Computed values

PBEsol on HSE06 geometries predicts that a nearest-neighbor Hf_{Al}–Ge_{Al} pair in α-Al2O3 (space group R-3c, #167) (charge -1, spin 1/2, about C3 symmetry, nucleus: Ge with 3 O at 2.01 Å, part of the defect and with the most spin) (remark: the isotropic part lacks core polarization) has an isotropic hyperfine coupling A_iso of the ⁷³Ge nucleus of -153 MHz and a uniaxial part (A∥ − A_iso)/2 of the Ge-73 hyperfine tensor of -28.7 MHz.
r2SCAN on HSE06 geometries predicts that Ge_{La} in hexagonal La2O3 (charge -2, spin 1/2, about C1 symmetry, nucleus: Ge with 2 O at 1.94 to 1.98 Å and 1 La at 3.25 Å, part of the defect and with the most spin) (remark: this charge is never the stable one; the isotropic part lacks core polarization) has an isotropic hyperfine coupling A_iso of the ⁷³Ge nucleus of 38.0 MHz and a uniaxial part (A∥ − A_iso)/2 of the Ge-73 hyperfine tensor of -26.5 MHz.
r2SCAN on HSE06 geometries predicts that Ag_{Ge} in diamond-cubic Ge (at the measured lattice, charge -2, spin 1/2, about Cs symmetry, nucleus: Ge with 3 Ge at 2.41 to 2.45 Å and 1 Ag at 2.43 Å, 3.95 Å from the atom with the most spin, mean of 2 alike) (remark: probably depends on the cell's size; sensitive to the k-mesh; the isotropic part lacks core polarization) has an isotropic hyperfine coupling A_iso of the ⁷³Ge nucleus of -19.9 MHz and a uniaxial part (A∥ − A_iso)/2 of the Ge-73 hyperfine tensor of -2.61 MHz.
HSE06 predicts that Tc_{Ge} in tetragonal GeO2 (charge 0, spin 3/2, about D2h symmetry, nucleus: Ge with 6 O at 1.86 to 1.92 Å, 2.92 Å from the atom with the most spin, mean of 2 alike) (remark: the isotropic part lacks core polarization) has an isotropic hyperfine coupling A_iso of the ⁷³Ge nucleus of -10.1 MHz and a uniaxial part (A∥ − A_iso)/2 of the Ge-73 hyperfine tensor of -0.26 MHz.
PBEsol on HSE06 geometries predicts that a nearest-neighbor Ge_{Y}–Ge_{Y} pair in cubic Y2O3 (charge -1, spin 1/2, on the Y site with 6 O at a mean 2.28 Å and the Y site with 6 O at a mean 2.28 Å, about C1 symmetry, nucleus: Ge with 3 O at 1.92 to 2.03 Å, part of the defect, 3.73 Å from the atom with the most spin) (remark: this charge is never the stable one; the isotropic part lacks core polarization) has an isotropic hyperfine coupling A_iso of the ⁷³Ge nucleus of -2.44 MHz and a uniaxial part (A∥ − A_iso)/2 of the Ge-73 hyperfine tensor of -0.13 MHz.
r2SCAN on HSE06 geometries gives interstitial Mn in zinc-blende SiGe (space group F-43m) (an ordered alloy, charge +1, spin 2, about C3v symmetry, nucleus: Ge with 4 Si at 2.40 to 2.46 Å and 1 Mn at 2.81 Å, 2.81 Å from the atom with the most spin, mean of 3 alike) (remark: the isotropic part lacks core polarization) an isotropic hyperfine coupling A_iso of the ⁷³Ge nucleus of -2.71 MHz and a uniaxial part (A∥ − A_iso)/2 of the Ge-73 hyperfine tensor of -0.77 MHz.